DFT results

formula	symmetry	case	method	remark	result
WIr	P4/mmm	-	HSE06	-	calculated bandgap 0.00 eV
GeSi$_{3}$	P2/m, #10	-	PET-OMAD-S (machine-learned potential)	-	VRH shear modulus G 47.79 GPa; E$_{Hill}$ 120.1 GPa; Poisson's ratio (Voigt–Reuss–Hill average) 0.257; H$_{V}$ (empirical estimate) 7.217 GPa; aggregate compressional wave velocity V$_{P}$ 6.798 km/s; transverse wave speed c$_{T}$ in a polycrystalline solid 3.889 km/s
beryllium mercury telluride BeHg$_{4}$Te$_{5}$	I-4, #82	-	PBEsol	-	maximum phonon frequency at Γ (simulation cell) 419.5 cm-1
Cl$_{2}$HfI$_{4}$Rb$_{2}$	C2/m, #12	-	mBEEF	doubtful: it includes the strain energy of another functional's geometry	formation energy per atom -1.71 eV atom⁻¹
BaLa$_{4}$Mg$_{2}$O$_{10}$Sr	I422, #97	-	PBEsol	-	VRH shear modulus G 57.31 GPa; E$_{Hill}$ 146.9 GPa; stiffness matrix element C11 188.7 GPa; stiffness matrix element C12 72.22 GPa; stiffness matrix element C13 71.99 GPa
BaPdGe3	I4mm	-	r2SCAN	-	c-axis resistivity scaling figure of merit (ρ$_{0λ}$) 22.05 10⁻¹⁶ Ω m²
rubidium potassium aluminum fluoride RbKAlF$_{5}$	Pmmm, #47	strained +3% in shear between [010] and [100]	PBEsol	-	E$_{strain}$ 0.532 meV atom⁻¹; tangential stress 0.336 GPa
intermetallic VWRhPd	Pmmm, #47	-	PBEsol	-	formation energy per atom -0.18 eV atom⁻¹